Calculations on an unsupported 6-cation-layer HfO₂ (100) slab cleaved from the centrosymmetric orthorhombic Pbcn phase (indexed on a 4.9 × 5.7 × 5.2 Å cell, at -3% biaxial strain, bare) with LDA on r2SCAN+rVV10 geometries (remark: not checked against measurements; the film left that phase as it relaxed, and what it became depends on the search) yield an excess energy per surface area (mean of both faces, relative to the equally strained crystal) of 1.651 J/m², an energy relative to the bulk monoclinic (P21/c) phase without strain of 671.5 meV per cation and a magnitude of the difference between its faces' vacuum levels of 0.00 eV. With PBEsol on r2SCAN+rVV10 geometries, we obtain for an unsupported 6-cation-layer (001) slab cleaved from ferroelectric o-ZrO₂ (Pca21) (polar axis c, with 2 NH3 taken up on each face per 27 Å² cell, faces named by its polarization as cut) (remark: not checked against measurements; the film left that phase as it relaxed, and what it became depends on the search) an excess energy per surface area (mean of both faces, relative to the crystal and free NH3 at 0 K) of 0.405 J/m² and an energy relative to the bulk monoclinic (P21/c) phase and free NH3 at 0 K of 164.7 meV per cation.